Task: estimate the r2SCAN+rVV10 result for the band of the C-H stretch of CH3 bonded to N (one mode per cell) at the reacting site after the step Hf(NEtMe)4 → Hf(NEtMe)3* + NEtMe* on bare α-quartz SiO2(0001), closed by siloxane bridges (cell area 1.4 nm²) (remark: such values missed their lab check in r2SCAN+rVV10; the product may have lower forms).
Answer: ν̃_harm 2919 cm⁻¹, anharmonic wavenumber estimated from a Morse potential 2791 cm⁻¹ and harmonic wavenumber after deuteration (H → D) 2102 cm⁻¹

Q: What does HSE06-D3//r2SCAN+rVV10 give for acetic acid adsorbed on fluorinated monoclinic HfO2(-111), with 18.3 F per nm² (coverage 0.76 per nm², intact) (remark: not checked against measurements; the surface is metastable, as it has a lower form; a bond of the surface opens)?
A: The adsorption energy, negative when adsorption is favourable is -1.50 eV.

Q: What does RPBE on r2SCAN geometries give for a La-on-Al substitution in cubic scandium trialuminide (#221) (remark: not checked against measurements)?
A: The dissolution energy of La with elemental bulk La and Al as reference states is 2.73 eV.

Q: What does rev-vdW-DF2 give for CNH adsorbed on the Al/Ni-terminated NiAl(110) surface?
A: The sum of net atomic Bader charges over the adsorbate is -1.49 e, the adsorbate-induced work function change, one adsorbate per 0.94 nm² is -0.44 eV and the highest harmonic wavenumber of the adsorbate is 3352 cm⁻¹.

Q: What does PBE0-D3(BJ) on r2SCAN+rVV10 geometries give for the reaction B-O + HCl → B-Cl + H-O of one molecule with one B-O bond in BPSG with an atomic ratio B:P:Si = 3:2:14 (modeled as Si28B6P4O75) (at a representative 1.35 Å B–O bond, attacked B coordinated by 3 O, leaving O by 1 B and 1 Si, B–O–Si angle 142°) (remark: barely checked against measurements; the glass is a bond-switching model; probably about 0.2 eV too low, to judge by coupled cluster on molecules; the highest of 2 saddles)?
A: The saddle-point energy (isolated molecule + pristine glass taken as zero) is 1.53 eV and the barrier to reaction from the molecule's energetically most favourable state beside the bond is 1.67 eV.

Q: What does r2SCAN+rVV10 give for the reaction SiMe3* → SiMe2* + Me* (further dissociation; following SiMe3(NMe2) → SiMe3* + NMe2*; the grafted Si is bonded to one Al of the surface) on unpassivated Al(111) surface (1.10 nm² surface cell) (remark: not checked against measurements; the initial surface has a lower form)?
A: The reaction energy ΔE is 0.04 eV.

Task: estimate the PBEsol result for a La-on-Ga substitution in beta-gallia (uncharged, at the octahedral gallium position).
Answer: on-site force constant of La along the softest direction 13.4 eV/Å², middle eigenvalue of the on-site force-constant matrix of La 17.5 eV/Å² and on-site force constant of La along the stiffest direction 22.3 eV/Å²

Task: estimate the r2SCAN+rVV10 result for the reaction Mo(CO)6 → Mo(CO)5* + CO* at a full inhibitor layer of bis(dimethylamino)dimethylsilane (bound by SiMe2(NMe2)2 → SiC6H17N2* + ½ H2; 2.0 per nm²) on bare Mo(110) (1.54 nm² cell) (remark: not checked against measurements; from a constrained structure, not a true saddle; the inhibitors move aside, over an unknown barrier; the top may be a constrained point on the way into the layer).
Answer: ΔETS (vs. separated reactants) 0.31 eV and ΔETS = ETS(with inhibitor) − ETS(without inhibitor), best site on each surface 5.62 eV

Q: What does r2SCAN-D4/SMD//B3LYP-D4 with no outer waters and a literature proton hydration energy give for H2O uptake by the [SbCl3(OH)]⁻ anion in aqueous solution yielding the [SbCl3(OH)2]²⁻ dianion and H⁺ (remark: the same calculation in ωB97M-V/SMD missed its lab check; the method's mean absolute error on like measurements is 4.0 log units)?
A: The acid ionization constant (pK_a) at 25 °C is 9.0.

Task: estimate the DD-PBE0 result for an interstitial H2O (molecular or as 2 OH) in a-In-Ga-Zn-O with In:Ga:Zn = 4:1:1 (at a site beside a void where it rests at charge 0 as two hydroxyls, with O bonded to In at 2.17 Å, In at 2.22 Å, In at 2.26 Å, and O bonded to In at 2.24 Å, In at 2.24 Å, Fermi level at the conduction band minimum, against water vapour) (remark: a learned potential made the glass; not checked against measurements, and a related check on crystals missed; without dispersion; one site in one model; includes a lasting rearrangement of the glass).
Answer: defect formation energy E^f[X^q] for q = 0 -1.17 eV

Task: estimate the HSE06 on r2SCAN+rVV10 geometries result for a freestanding (001)-oriented tetragonal ZrO2 (P42/nmc) thin film with a thickness of 6 cation layers (2 O replaced with 2 NH per face per 26 Å² surface unit cell, indices based on a 3.6 × 3.6 × 5.2 Å unit cell) (remark: this method missed its lab check; sensitive to the arrangement of H; the k-mesh can miss a band edge).
Answer: ionisation potential from the bulk valence band maximum averaged over the two faces 6.81 eV

Q: What does r2SCAN on r2SCAN+rVV10 geometries give for a Br atom (bonded to Ti, and to Ru of the surface; one of 2 alike) of intact adsorbed TiBr4 on uncovered (0001) face of ruthenium (coverage = 0.99/nm2) (remark: partly dissociated, with a bond stretched by over 18%)?
A: The ground-state q_Bader(Br) is -0.54 e, the Bader charge on Br in the core-hole state, including the charge of the hole is -0.01 e, the core-hole-induced increase in the adsorbate's Bader electron count (overestimates CT) is 0.66 and the CLS_max − CLS_min for Br 3d5/2 over like atoms (initial state) is 0.07 eV.